CaMg₂As₂ (P3̄m1) was studied in DFT (r2SCAN), where its electron Fröhlich parameter αe equals 0.912, its e⁻ polaron binding energy equals 30 meV, its electron polaron effective mass equals 0.50 mₑ, its Fröhlich coupling constant α for holes equals 0.784, its hole-polaron binding energy Eb equals 26 meV and its m_pol (holes) equals 0.40 mₑ.
Within r²SCAN+rVV10, BaInP (Pnma) is found to have a one-dimensional rms displacement of Ba atoms at 298 K of 0.103 angstrom, a one-dimensional rms displacement of In atoms at 298 K of 0.100 angstrom and a one-dimensional rms displacement of P atoms at 298 K of 0.104 angstrom.
Within r²SCAN+rVV10, Ta₂PdSe₂S₄ (C2/m) (absolute temperature 600 K) is found to have a lattice thermal conductivity along the a axis within a single 100 nm grain of 0.65 W m-1 K-1, a b-axis lattice thermal conductivity of a single 100 nm grain of 9.6 W m-1 K-1 and a κL along c in a single 100 nm grain of 2.9 W m-1 K-1.
Pt2Te3 (R-3m) was studied in PBEsol + SOC, where its EPC constant λ equals 0.25, its relative contribution of the three lowest phonon branches to λ equals 25 %, its critical temperature for superconductivity equals 0.00 K, its superconducting critical temperature Tc (anisotropic calculation) equals 0.00 K, its electronic specific heat coefficient γ including electron-phonon enhancement equals 4.0 mJ/(K² mol of formula units) and its N_↑(EF) + N_↓(EF) equals 0.27 per eV per atom.